Simulation summary

1. amorphous phase of In-Ga-Zn-O with 2:1:3 cation stoichiometry, O atom (bonded to 2 In and 2 Zn; to 1 In and 3 Zn without the defect; 3.52 Å from the defect) at an O vacancy holding two H (charge +2; as one H on metal and a hydroxyl; the missing O was bonded to 1 Ga and 3 Zn; nearest metals Zn at 1.9 Å, Zn at 2.0 Å, Zn at 2.3 Å, Ga at 3.1 Å and Zn at 3.4 Å): LAK on r2SCAN geometries (remark: such values missed their lab check; a learned potential made the glass) quadrupole coupling C_Q of ¹⁷O 1.88 MHz
2. Ga2O3 in the amorphous phase, O atom (bonded to 3 Ga; 2.73 Å from the defect) at an O vacancy (charge +2; the missing O was bonded to 3 Ga; nearest metals Ga at 2.2 Å, Ga at 2.5 Å, Ga at 2.5 Å, Ga at 3.0 Å and Ga at 3.6 Å): r2SCAN (remark: such values missed their lab check; a learned potential made the glass) quadrupole coupling C_Q of ¹⁷O 6.20 MHz, field-gradient asymmetry η 0.31
3. amorphous indium-gallium oxide (1:5 In:Ga), O atom (bonded to 3 Ga; 3.70 Å from the defect) at interstitial H (charge -1; as H on metal; nearest metals Ga at 1.5 Å, In at 2.5 Å, Ga at 2.8 Å, Ga at 2.9 Å and Ga at 3.2 Å): LAK on r2SCAN geometries (remark: such values missed their lab check; a learned potential made the glass; usually not the lowest form at this charge) quadrupole coupling C_Q of ¹⁷O 5.13 MHz
4. amorphous indium-zinc oxide (1:3 In:Zn), O atom (bonded to 2 In and 2 Zn; 2.75 Å from the defect) at an O vacancy with one H 3.7 Å away (charge -1; as H on metal; the missing O was bonded to 4 Zn; the metals nearest to the vacant site are Zn at 1.3 Å, Zn at 1.7 Å, Zn at 1.7 Å, Zn at 2.8 Å and In at 3.3 Å): HSE06 on r2SCAN geometries (remark: such values missed their lab check; a learned potential made the glass; it may ionize in a larger cell; metals trap two of the electrons, and in HSE06 such forms are almost never as stable as charge +1; includes a lasting rearrangement of the glass) quadrupole coupling C_Q of ¹⁷O -1.95 MHz
5. amorphous In-Zn oxide (In:Zn = 1:5), O atom (bonded to 1 In and 3 Zn; 3.02 Å from the defect) at an O vacancy holding one H (charge +1; as H on metal; the missing O was bonded to 2 In and 2 Zn; nearest metals Zn at 2.0 Å, Zn at 2.0 Å, In at 2.2 Å, In at 2.9 Å and Zn at 3.2 Å): LAK on r2SCAN geometries (remark: such values missed their lab check; a learned potential made the glass) quadrupole coupling C_Q of ¹⁷O 2.31 MHz
6. amorphous In-Zn oxide (In:Zn = 2:1), O atom (bonded to 3 In; 3.30 Å from the defect) at interstitial H (charge +1; as a hydroxyl; nearest metals In at 2.6 Å, In at 2.6 Å, In at 2.9 Å, In at 3.4 Å and In at 3.5 Å): r2SCAN (remark: such values missed their lab check; a learned potential made the glass) quadrupole coupling C_Q of ¹⁷O 4.20 MHz, field-gradient asymmetry η 0.50
7. amorphous In-Ga oxide (In:Ga = 2:1), O atom (bonded to 3 In at 2.04 to 2.14 Å), defect-free, quenched sample 6: HSE06 on r2SCAN geometries (remark: such values missed their lab check; a learned potential made the glass) quadrupole coupling C_Q of ¹⁷O 6.22 MHz
8. amorphous In-Zn oxide (In:Zn = 5:1), O atom (bonded to 4 In; 3.61 Å from the defect) at an O vacancy holding two H (charge +2; as one H on metal and a hydroxyl; the missing O was bonded to 2 In and 1 Zn; nearest metals Zn at 1.9 Å, In at 2.3 Å, In at 2.5 Å, Zn at 2.7 Å and In at 3.4 Å): r2SCAN (remark: such values missed their lab check; a learned potential made the glass) quadrupole coupling C_Q of ¹⁷O -2.88 MHz, field-gradient asymmetry η 0.49